Relaxed structures from a DFT study of a Si dangling bond (backed by one Ge, one O and one Si) near the interface of HfO2/SiO2 on Si0.75Ge0.25(001) strained to Si

They can include metastable forms and reference structures, such as a clean host or a free molecule. Learned potentials proposed many of the starting structures, and made any amorphous part.

A reaction's end (Ge22H5Hf33O130SSi100, net moment 1 μB), relaxed in r2SCAN:
291
Lattice="10.8885 0 0 0 10.8885 0 1.0626 -0.3853 38.1647" pbc="T T T"
O 2.847 2.758 0.076
O 8.317 8.127 0.127
Si 4.051 3.857 0.231
Si 9.479 9.266 0.21
Si 1.598 1.743 0.331
Si 2.002 7.053 0.302
Si 4.074 9.383 0.287
Si 7.209 6.975 0.409
Si 7.505 1.797 0.494
Si 9.145 3.565 0.493
Ge 2.83 0.05 1.546
Si 0.247 8.132 1.507
Si 8.516 0.045 1.642
Si 5.679 2.768 1.615
Si 3.072 5.5 1.645
Ge 5.592 8.174 1.636
Ge 8.306 5.383 1.74
Ge 0.071 2.746 1.768
Si 4.297 1.368 2.944
Ge 1.562 4.201 3.001
Si 9.812 6.782 2.969
Si 1.525 9.515 2.977
Ge 7.024 9.605 2.977
Si 6.919 4.084 3.142
Si 4.34 6.798 3.116
Si 9.771 1.285 3.18
Si 5.617 0.034 4.377
Ge 2.935 2.727 4.364
Si 8.35 2.704 4.433
Si 0.206 5.496 4.437
Si 2.917 8.192 4.375
Ge 8.406 8.151 4.355
Si 5.654 5.465 4.521
Si 0.262 10.835 4.475
Si 1.592 1.357 5.81
Si 6.98 1.357 5.759
Si 4.261 4.097 5.791
Si 9.74 4.086 5.784
Si 1.572 6.84 5.756
Si 7.045 6.821 5.831
Si 4.292 9.541 5.774
Si 9.746 9.51 5.782
Ge 8.359 -0.007 7.142
Ge 5.614 2.707 7.146
Si 2.972 0.034 7.169
Si 0.213 2.723 7.164
Ge 2.91 5.473 7.168
Si 8.415 5.461 7.173
Ge 11.073 8.129 7.168
Si 5.663 8.188 7.17
Si 9.742 1.358 8.53
Ge 7.003 4.108 8.54
Si 4.323 6.811 8.549
Ge 1.578 9.544 8.533
Si 4.298 1.363 8.591
Si 1.545 4.096 8.553
Si 9.729 6.784 8.603
Si 7.014 9.526 8.57
Si 5.693 0.02 9.932
Si 11.042 -0.028 9.888
Ge 8.358 2.686 9.949
Si 2.955 2.788 9.899
Si 5.64 5.46 9.937
Si 8.372 8.171 9.942
Si 11.098 5.436 9.951
Ge 2.971 8.165 9.959
Si 1.568 1.353 11.097
Si 9.702 4.102 11.284
Si 1.565 6.793 11.328
Si 6.989 6.818 11.285
Si 9.706 9.533 11.349
Si 4.383 9.553 11.291
Si 7.003 1.326 11.401
Si 4.325 4.109 11.354
Ge 2.97 0.101 12.498
Ge 11.032 2.579 12.475
Si 5.666 2.731 12.747
Si 3.003 5.543 12.688
Ge 8.328 5.452 12.684
Ge 5.696 8.191 12.73
Si 11.111 8.175 12.675
Si 8.346 -0.049 12.778
Ge 1.6 3.965 13.757
Si 1.652 9.604 13.877
Si 4.3 1.334 14.061
Si 9.763 1.29 14.053
Si 9.722 6.863 14.063
Si 6.975 4.096 14.167
Si 4.253 6.949 14.187
Ge 7.061 9.501 14.335
Si 10.846 5.072 14.963
Si 2.641 2.462 15.208
Si 0.533 0.17 15.289
Si 8.691 2.928 15.295
Si 3.307 8.866 15.349
Si 5.833 5.758 15.439
H 1.922 6.797 15.35
Si 5.11 10.452 15.366
Si 8.246 7.816 15.632
O 1.557 1.367 15.749
O 9.837 4.06 15.771
O 7.061 6.731 15.916
H 2.46 5.187 16.282
S 1.456 6.091 16.417
O 3.021 3.302 16.568
O 8.177 2.174 16.656
O 11.164 10.262 16.714
H 5.36 -0.011 16.774
O 2.528 8.787 16.844
O 5.079 5.396 16.856
O 8.897 8.064 17.129
Si 1.268 9.406 17.688
O 6.464 3.543 18.02
Si 7.846 2.705 18.146
Si 2.586 3.335 18.134
O 1.061 3.957 18.234
O 10.054 5.902 18.157
Si 5.306 4.642 18.261
Si 9.791 7.498 18.362
O 11.226 8.248 18.351
O 9.209 3.465 18.641
O 2.686 1.866 18.749
O 3.815 4.198 18.777
Si 10.485 4.473 18.82
O 1.897 10.266 18.901
O 7.432 1.507 19.127
O 5.935 5.56 19.439
Si 2.048 0.758 19.726
O 9.018 7.731 19.794
O 0.566 1.329 20.088
O 6.664 10.075 20.147
Si 7.526 0.553 20.416
O 10.718 4.713 20.386
O 9.126 0.275 20.592
Si 6.377 5.188 20.959
O 2.923 0.572 21.062
Si 10.376 1.049 21.235
O 7.823 4.534 21.233
Si 9.196 7.992 21.39
Hf 5.991 8.805 21.476
O 5.273 4.158 21.593
O 6.375 6.663 21.657
O 10.362 8.959 21.748
O 7.072 1.213 21.812
O 3.243 5.758 21.824
Hf 9.704 4.465 22.003
O 4.138 8.232 22.038
O 10.009 2.424 22.086
O 9.319 6.581 22.242
O 7.852 8.57 22.212
O 2.846 3.141 22.335
O 1.54 7.697 22.314
Si 3.881 4.366 22.357
O 11.023 0.283 22.51
Si 3.005 7.186 22.531
O 5.385 10.279 22.741
Hf 3.143 1.035 22.974
O 11.286 4.817 23.308
Hf 0.683 9.235 23.292
Hf 7.573 6.638 23.49
O 2.575 9.952 23.458
Hf 6.571 0.85 23.703
O 4.9 1.964 23.753
O 1.577 1.814 23.901
O 3.832 4.605 24.012
O 6.462 5.011 23.975
Hf 10.423 1.537 24.139
O 8.852 4.861 24.108
O 8.397 1.977 24.177
O 3.34 7.209 24.206
O 5.873 7.617 24.194
Hf 1.837 3.829 24.339
Hf 4.43 9.193 24.289
O 11.453 7.825 24.823
Hf 10.421 6.03 24.898
O 8.72 7.447 24.947
O 10.629 10.594 24.901
Hf 5.033 5.924 25.145
O 6.211 10.146 25.055
O 3.707 0.34 25.215
Hf 7.492 3.606 25.175
O 10.99 3.078 25.425
O 1.373 5.48 25.63
O 6.572 1.669 25.715
Hf 4.537 2.198 25.895
O 2.71 3.009 26.061
O 5.58 4.012 26.085
Hf 2.149 7.315 26.172
O 3.71 8.772 26.19
O 6.693 6.267 26.482
O 3.753 6.022 26.667
O 8.593 9.763 26.685
O 9.781 5.99 26.77
Hf 6.807 -0.252 26.923
Hf 8.29 7.581 26.947
O 1.447 0.77 27.007
O 1.273 9.114 27.031
Hf 10.511 10.412 26.956
O 7.989 3.752 27.064
Hf 3.01 10.468 27.069
O 9.915 1.446 27.189
Hf 0.932 2.709 27.323
O 4.686 0.875 27.514
O 6.486 8.806 27.718
Hf 6.503 4.909 28.052
O 1.94 6.899 28.232
O 9.966 7.94 28.181
O 7.261 1.125 28.354
O 10.382 3.908 28.361
Hf 8.87 2.488 28.539
O 2.235 3.784 28.479
O 4.901 3.652 28.602
Hf 3.37 5.465 28.653
O 8.014 6.168 28.707
Hf 9.946 5.847 28.915
O 5.218 6.376 29.007
O 2.762 9.717 29.028
O 10.612 10.328 29.036
Hf 0.826 8.504 29.142
Hf 5.594 1.872 29.368
O 0.918 1.861 29.503
O 7.293 3.464 29.562
Hf 5.759 8.317 29.551
O 5.406 10.475 29.82
O 3.723 1.499 30.053
O 11.062 6.928 30.272
O 9.273 1.875 30.431
Hf 2.351 2.961 30.361
O 2.903 5.102 30.539
O 7.375 8.192 30.527
Hf 10.894 0.483 30.747
Hf 3.603 10.354 30.681
O 9.53 4.661 30.893
O 4.393 8.459 31.045
O 0.909 9.353 31.048
O 5.843 2.5 31.396
Hf 7.922 3.237 31.557
O 1.941 0.848 31.757
O 1.046 3.68 31.808
Si 10.567 4.495 32.113
Si 7.703 8.393 32.097
O 3.493 3.369 32.23
O 7.064 4.922 32.226
Hf 11.156 7.86 32.308
O 9.872 0.086 32.434
O 2.384 7.202 32.418
O 9.164 7.832 32.361
O 7.455 9.942 32.464
Hf 2.505 5.174 32.62
Si 4.825 2.592 32.673
O 7.795 1.695 32.782
O 11.225 5.804 32.781
O 6.49 7.582 32.912
O 3.203 9.827 32.855
O 4.256 1.104 33.034
Si 8.398 0.236 33.079
Si 2.741 0.466 33.147
O 4.714 5.933 33.095
Hf 4.044 7.94 33.123
O 9.743 3.576 33.207
Si 6.364 5.928 33.245
O 5.434 3.31 34.005
O 11.187 8.713 34.094
O 1.916 0.771 34.462
O 2.431 5.177 34.578
O 8.252 0.051 34.7
O 7.175 5.827 34.657
Si 9.967 3.421 34.873
O 3.405 7.589 34.974
O 11.496 2.873 35.204
O 8.775 2.492 35.407
O 9.628 4.902 35.41
O 9.249 7.457 35.395
O 3.478 2.533 35.475
Si 5.105 2.786 35.534
Si 10.747 8.125 35.526
Si 1.946 1.952 35.586
Si 8.479 6.047 35.616
Si 2.428 6.427 35.604
Si 7.794 1.224 35.714
O 6.182 1.55 35.661
O 11.809 6.956 35.875
O 5.442 3.778 36.785
O 10.812 9.196 36.775
O 1.853 1.261 37.045
O 2.837 5.852 37.07
O 7.868 5.967 37.117
O 8.12 0.759 37.215
H 5.79 9.57 37.245
H 10.701 3.614 37.336
O 4.022 7.899 37.972

A reaction's end (Ge22H5Hf33O130SSi100, net moment 1 μB), relaxed in r2SCAN:
291
Lattice="10.8885 0 0 0 10.8885 0 1.0626 -0.3853 38.1647" pbc="T T T"
O 2.842 2.761 0.077
O 8.311 8.132 0.126
Si 4.046 3.86 0.222
Si 9.474 9.269 0.199
Si 1.592 1.745 0.323
Si 1.996 7.055 0.289
Si 4.069 9.384 0.272
Si 7.204 6.978 0.399
Si 7.5 1.799 0.483
Si 9.141 3.567 0.479
Ge 2.826 0.051 1.533
Si 0.243 8.134 1.493
Si 8.511 0.048 1.631
Si 5.675 2.771 1.603
Si 3.066 5.503 1.634
Ge 5.585 8.177 1.624
Ge 8.302 5.384 1.727
Ge 0.064 2.748 1.758
Si 4.293 1.37 2.929
Ge 1.554 4.204 2.987
Si 9.808 6.784 2.952
Si 1.519 9.515 2.961
Ge 7.017 9.609 2.961
Si 6.914 4.086 3.128
Si 4.333 6.802 3.102
Si 9.764 1.288 3.169
Ge 2.929 2.73 4.345
Ge 8.401 8.153 4.335
Si 5.61 0.036 4.364
Si 8.342 2.707 4.421
Si 0.197 5.498 4.423
Si 2.909 8.193 4.361
Si 5.647 5.467 4.504
Si 0.256 10.835 4.459
Si 6.973 1.358 5.747
Si 1.566 6.839 5.741
Si 1.586 1.36 5.787
Si 4.255 4.097 5.773
Si 9.729 4.09 5.772
Si 7.039 6.826 5.808
Si 4.284 9.543 5.758
Si 9.738 9.511 5.763
Ge 8.352 -0.008 7.13
Si 0.206 2.72 7.142
Ge 5.606 2.708 7.136
Ge 11.065 8.129 7.15
Si 2.964 0.04 7.153
Ge 2.904 5.47 7.153
Si 8.398 5.465 7.16
Si 5.659 8.191 7.151
Si 9.737 1.359 8.512
Si 1.544 4.081 8.531
Ge 6.989 4.107 8.534
Si 4.325 6.81 8.524
Ge 1.566 9.55 8.51
Si 4.291 1.364 8.582
Si 9.715 6.791 8.582
Si 7.006 9.525 8.558
Si 5.685 0.021 9.932
Si 11.034 -0.027 9.881
Ge 8.353 2.687 9.937
Si 2.946 2.786 9.905
Si 11.086 5.422 9.914
Si 5.619 5.46 9.944
Ge 2.976 8.173 9.922
Si 8.362 8.175 9.938
Si 1.562 1.342 11.1
Si 1.537 6.817 11.249
Si 9.7 4.097 11.27
Si 6.99 6.812 11.278
Si 4.371 9.55 11.288
Si 9.689 9.547 11.346
Si 6.987 1.348 11.393
Si 4.285 4.129 11.364
Ge 2.953 0.08 12.525
Ge 11.037 2.583 12.484
Ge 8.334 5.457 12.687
Ge 5.705 8.185 12.737
Si 11.098 8.166 12.65
Si 8.333 -0.025 12.794
Si 5.652 2.747 12.759
Si 2.876 5.64 12.829
H 1.885 6.604 13.647
Ge 1.582 3.924 13.814
Si 1.663 9.534 13.893
Si 4.321 1.306 14.067
Si 9.782 1.29 14.073
Si 9.776 6.806 14.056
Si 7.008 4.08 14.17
Si 4.31 6.94 14.233
Ge 7.076 9.489 14.345
Si 10.976 5.126 15.128
Si 2.659 2.423 15.239
Si 0.551 0.118 15.307
Si 8.745 2.952 15.336
Si 3.312 8.805 15.405
Si 5.118 10.423 15.399
Si 5.892 5.744 15.464
Si 8.307 7.792 15.635
O 1.596 1.296 15.754
O 9.864 4.087 15.809
O 7.131 6.703 15.935
H 2.539 5.394 16.11
S 1.484 6.182 16.378
O 3.045 3.246 16.588
O 8.198 2.186 16.674
O 11.173 10.223 16.73
H 5.376 0.007 16.79
O 5.118 5.395 16.864
O 2.596 8.86 16.913
O 8.954 8.064 17.123
Si 1.286 9.398 17.73
O 6.462 3.53 18.033
Si 2.587 3.332 18.143
Si 7.852 2.706 18.168
O 10.045 5.889 18.175
O 1.045 3.859 18.294
Si 5.308 4.635 18.274
Si 9.822 7.485 18.377
O 11.254 8.24 18.398
O 9.204 3.465 18.68
O 2.734 1.864 18.777
O 3.813 4.212 18.778
Si 10.501 4.462 18.83
O 1.876 10.279 18.946
O 7.433 1.495 19.129
O 5.943 5.553 19.449
Si 2.064 0.776 19.749
O 9.026 7.733 19.798
O 0.587 1.364 20.113
O 6.68 10.068 20.153
Si 7.54 0.547 20.421
O 10.721 4.731 20.399
O 9.144 0.284 20.589
Si 6.375 5.185 20.97
O 2.935 0.573 21.087
Si 10.388 1.061 21.241
O 7.82 4.537 21.257
Si 9.198 7.992 21.393
Hf 5.993 8.803 21.479
O 5.269 4.156 21.601
O 6.368 6.662 21.666
O 7.087 1.203 21.819
O 3.242 5.76 21.832
O 10.356 8.966 21.76
Hf 9.709 4.471 22.005
O 10.009 2.428 22.102
O 4.139 8.236 22.055
O 7.851 8.565 22.216
O 9.322 6.585 22.252
O 1.539 7.701 22.32
O 2.839 3.144 22.351
Si 3.878 4.368 22.365
O 11.029 0.289 22.517
Si 3.002 7.188 22.538
O 5.391 10.278 22.745
Hf 3.141 1.039 22.992
O 11.286 4.824 23.318
Hf 0.683 9.239 23.297
Hf 7.574 6.636 23.492
O 2.574 9.953 23.473
Hf 6.572 0.851 23.707
O 4.904 1.968 23.759
O 1.574 1.818 23.917
O 3.831 4.607 24.021
O 6.46 5.01 23.982
Hf 10.42 1.542 24.142
O 8.85 4.865 24.119
O 8.394 1.98 24.186
O 3.337 7.209 24.214
O 5.873 7.616 24.202
Hf 1.836 3.833 24.346
Hf 4.432 9.191 24.288
O 11.451 7.829 24.829
Hf 10.42 6.034 24.902
O 10.622 10.596 24.905
O 8.717 7.45 24.952
Hf 5.033 5.927 25.149
O 6.21 10.147 25.06
O 3.707 0.349 25.222
Hf 7.493 3.608 25.178
O 10.986 3.084 25.432
O 1.37 5.484 25.64
O 6.571 1.669 25.724
Hf 4.538 2.203 25.9
O 2.709 3.012 26.069
O 5.581 4.015 26.094
Hf 2.148 7.319 26.173
O 3.709 8.776 26.193
O 6.69 6.27 26.489
O 3.752 6.025 26.673
O 8.59 9.765 26.69
O 9.776 5.992 26.776
Hf 6.805 -0.25 26.925
Hf 8.286 7.583 26.948
O 1.443 0.773 27.01
O 1.271 9.117 27.033
Hf 10.509 10.413 26.956
O 7.988 3.754 27.071
Hf 3.008 10.473 27.067
O 9.912 1.448 27.191
Hf 0.929 2.712 27.322
O 4.683 0.879 27.52
O 6.482 8.807 27.72
Hf 6.499 4.91 28.054
O 1.938 6.903 28.236
O 9.964 7.942 28.184
O 7.259 1.124 28.36
O 10.379 3.908 28.367
Hf 8.866 2.489 28.539
O 2.23 3.788 28.483
O 4.895 3.653 28.606
Hf 3.366 5.468 28.653
O 8.011 6.168 28.713
Hf 9.942 5.849 28.914
O 5.214 6.377 29.012
O 2.759 9.718 29.028
O 10.609 10.33 29.039
Hf 0.823 8.506 29.14
Hf 5.59 1.872 29.367
O 0.915 1.861 29.507
Hf 5.755 8.317 29.55
O 7.288 3.462 29.565
O 5.402 10.474 29.823
O 3.72 1.499 30.058
O 11.058 6.93 30.276
O 9.269 1.876 30.435
Hf 2.348 2.961 30.36
O 2.9 5.104 30.542
O 7.372 8.193 30.526
Hf 10.89 0.484 30.746
Hf 3.598 10.354 30.68
O 9.524 4.661 30.895
O 4.389 8.458 31.046
O 0.908 9.354 31.049
O 5.839 2.498 31.398
Hf 7.918 3.236 31.554
O 1.937 0.848 31.76
O 1.042 3.681 31.808
Si 10.563 4.496 32.112
Si 7.697 8.395 32.095
O 3.487 3.369 32.232
O 7.06 4.922 32.225
Hf 11.151 7.86 32.3
O 9.868 0.084 32.435
O 2.378 7.203 32.418
O 9.158 7.834 32.364
O 7.447 9.944 32.463
Hf 2.499 5.175 32.615
Si 4.82 2.592 32.672
O 7.792 1.696 32.786
O 11.219 5.804 32.782
O 6.485 7.583 32.911
O 3.201 9.828 32.858
O 4.252 1.107 33.042
Si 8.393 0.236 33.075
Si 2.738 0.466 33.147
O 4.709 5.933 33.094
Hf 4.04 7.941 33.117
O 9.74 3.575 33.208
Si 6.359 5.929 33.241
O 5.43 3.312 34.003
O 11.186 8.713 34.09
O 1.911 0.77 34.463
O 2.424 5.175 34.576
O 8.247 0.049 34.698
O 7.171 5.827 34.654
Si 9.963 3.421 34.87
O 3.401 7.59 34.974
O 11.491 2.874 35.205
O 8.772 2.492 35.411
O 9.623 4.901 35.411
O 9.246 7.457 35.393
O 3.473 2.534 35.478
Si 5.1 2.787 35.528
Si 10.745 8.125 35.518
Si 1.941 1.953 35.581
Si 8.475 6.048 35.608
Si 2.424 6.427 35.597
Si 7.789 1.224 35.707
O 6.177 1.552 35.662
O 11.805 6.959 35.879
O 5.436 3.781 36.78
O 10.805 9.2 36.767
O 1.846 1.262 37.042
O 2.833 5.848 37.064
O 7.862 5.969 37.11
O 8.112 0.755 37.21
H 5.785 9.571 37.23
H 10.704 3.62 37.328
O 4.017 7.901 37.962
